First-principles data

monoclinic ZrO2 [P21/c], Ta on Zr's site next to a vacancy of O, charge 0, spin 1/2, on the O site with 4 Zr at a mean 2.21 Å, about C1 symmetry, nucleus: O with 3 Zr at 2.16 to 2.27 Å and 1 Ta at 2.22 Å, 2.22 Å from the atom with the most spin by PBEsol on HSE06 geometries → ¹⁷O Fermi contact term 1.05 MHz, ¹⁷O dipolar hyperfine coupling T (A∥ = a_iso + 2T) -2.47 MHz, nuclear quadrupole coupling constant of ¹⁷O -1.40 MHz, Voronoi atomic spin population ρ 0.034 electrons
sapphire (Al2O3), chlorine incorporated on the oxygen sublattice neighboring silicon incorporated on the aluminum sublattice, charge -1, spin 1/2, about C1 symmetry, nucleus: O with 3 Al at 1.82 to 1.88 Å and 1 Si at 2.03 Å, 2.03 Å from the atom with the most spin by r2SCAN on HSE06 geometries (remark: in a test radical the isotropic part was over 25% off the all-electron value) → ¹⁷O Fermi contact term -46.0 MHz, ¹⁷O dipolar hyperfine coupling T (A∥ = a_iso + 2T) -8.91 MHz